Simulation summary

Ca2SnTe3 [Immm] by DFT (LDA) => bulk modulus 46 GPa
Cd3ZnSTe3 [R3m] by DFT (PBEsol) => bulk modulus 46 GPa
MgZn3V2O8 [R-3m] by MACE-MPA-0 (machine-learned potential) => bulk modulus 154 GPa
ScHf2N3 [P-3m1] by DFT (PBEsol) => bulk modulus 257 GPa
Ru6Co6CuNi3 [Fmm2] by PET-OMat-S (machine-learned potential) => bulk modulus 193 GPa
Hg2AlGa3Se4 [Cm] by DFT (r2SCAN) => bulk modulus 20 GPa
HfTa5Mo4 [P4/mmm] by DFT (PBEsol) => bulk modulus 211 GPa
Rb2TiF5 [Immm] by SevenNet-l3i5 (machine-learned potential) => bulk modulus 33 GPa
KTlLiRhF6 [F-43m] by vdW-DF-C09 => bulk modulus 56 GPa
PtPdV6Si3Ge [Pm] by PET-OMat-S (machine-learned potential) => bulk modulus 173 GPa
Mg2Cd2Te3S [Cm] by DFT (PBEsol) => bulk modulus 42 GPa
Zn3Hg2Se2Te3 [Imm2] by Stillinger-Weber (force field) => bulk modulus 58 GPa
VPd5 [Cmmm] by MEAM (force field) => bulk modulus 213 GPa
FePt2Ni [C2/m] by DFT (PBEsol) => bulk modulus 242 GPa
In5CP4 [I4/m] by PET-OMAD-S (machine-learned potential) => bulk modulus 82 GPa
Sc4CoNi3 [P4/mmm] by PET-OMat-S (machine-learned potential) => bulk modulus 107 GPa
YMn3Al3GaO12 [R-3] by hybrid DFT (HSE06) (remark: not the ground state) => bulk modulus 230 GPa
Sc2Ti2Ni8Al3Ga [Cm] by SevenNet-0 (machine-learned potential) => bulk modulus 140 GPa
TiTa2Si2 [P4/mbm] by DFT (PBEsol) => bulk modulus 205 GPa
BaIrPtO6 [P312] by DFT (PBEsol) (remark: doubtful) => bulk modulus 93 GPa
LuCl2Br [C2/m] by r2SCAN+D3(BJ) => bulk modulus 16 GPa
CdGaBiTe [Cm] by SevenNet-l3i5 (machine-learned potential) => bulk modulus 35 GPa
Mg6InBi5 [P-1] by PET-MAD-S 1.6 (machine-learned potential) => bulk modulus 39 GPa
V-phase Sc2AlSi2 by SevenNet-l3i5 (machine-learned potential) => bulk modulus 94 GPa